DFT results

a symmetry test for piezoelectricity gives Li2YIO6 (R-3) an absolute value of the piezoelectric charge constant d_33 along the c axis of 0.0 pC/N, a maximum thickness-extensional electromechanical coupling k_t² of 0.0 %, a maximum longitudinal piezoelectric strain coefficient of 0.0 pC/N, a maximum longitudinal piezoelectric stress coefficient of 0.00 C/m2, a maximum effective transverse piezoelectric coefficient e31,f of 0.00 C/m2 and a maximum longitudinal piezoelectric voltage coefficient of 0 mV m/N. r²SCAN, for one domain at 0 K predicts that Li2BeCl4 (Pmn21) has an absolute value of the piezoelectric charge constant d_33 along the c axis of 10.7 pC/N. PBEsol, for one domain at 0 K predicts that Sr3Ga3Si2AsO14 (P321) has an absolute value of the piezoelectric charge constant d_33 along the c axis of 0.0 pC/N. r²SCAN, for one domain at 0 K predicts that Hf3GeO8 (P2) has an absolute value of the piezoelectric charge constant d_33 along the c axis of 0.0 pC/N.